{"compound": "In₂Cu₂Co", "space_group": "No. 156", "method": "GGA-PBEsol", "remark": "doubtful", "total magnetic moment per atom [Bohr magnetons per atom]": 0.09}
{"compound": "MoAs₂", "space_group": "No. 205", "method": "HSE06", "total magnetic moment per atom [Bohr magnetons per atom]": 0.74}
{"compound": "MgNi2O3", "space_group": "C2/m", "method": "optPBE-vdW", "total magnetic moment per atom [Bohr magnetons per atom]": 0.00}
{"compound": "Co₂RuScC", "space_group": "No. 123", "method": "optB88-vdW", "total magnetic moment per atom [Bohr magnetons per atom]": 0.19}